Computed values

When copper(I) oxide [Pn-3m] (+0.75% uniaxial strain along [111]) is calculated with rigid-ion Morse (force field), the energy difference ΔE with respect to the unstrained lattice is 0.124 meV/atom and the uniaxial stress σ (positive in tension) is 0.405 GPa.

We ran PET-OMat-S (machine-learned potential) on SrCuIn intermetallic [C2/m] and found that its Hill shear modulus is 17.67 GPa, its E_VRH is 46.02 GPa, its Poisson's ratio from the Hill-averaged bulk and shear moduli is 0.302, its aggregate compressional wave velocity V_P is 3.344 km/s, its isotropic aggregate V_S is 1.781 km/s and its Debye temperature from elastic constants is 198.9 K.